DFT results

DFT-LDA run on monoclinic In₂GeHfO₇ in Cm, no. 8 finished: calculated Eg = 2.40 eV
PET-OMAD-S (machine-learned potential) run on monoclinic Zr₂WVN₄ in Cm, no. 8 (remark: without LO-TO splitting) finished: highest-frequency Γ mode without LO–TO splitting = 608 cm^-1
MACE-MPA-0 (machine-learned potential) run on orthorhombic zinc silicon nitride finished: atomic volume = 10.6 Å^3/atom
r2SCAN meta-GGA run on trigonal La₂Y₂Lu₂O₉ in P3m1, no. 156 finished: electron effective mass = 1.95 m₀
DFT (PBEsol) run on Ni5CuAl6 in Cmmm, +3.6% shear strain between [001] and [100] finished: average nearest-neighbour interatomic distance = 2.444 Å, minimum distance from Cu to its nearest neighbors = 2.464 Å, longest center-to-vertex distance in the Cu coordination polyhedron = 2.547 Å
PET-OMat-S (machine-learned potential) run on orthorhombic HfZr₂VN₄ in Pmm2, no. 25, +2.4% uniaxial strain along [010] finished: atomic volume = 11.5 Å^3/atom
DFT (PBEsol) run on Ge2SiN4 in Cc, at 8 GPa finished: electron effective mass = 0.34 m₀
DFT (PBE) run on CoNiTe2 in P-3m1, +2% uniaxial strain along [0001] finished: DOS within ~0.2 eV of EF = 0.801 states/eV per atom, average band velocity magnitude at EF = 3.269 10⁵ m/s, strain energy = 2.495 meV/atom, uniaxial stress σ (positive in tension) = 2.173 GPa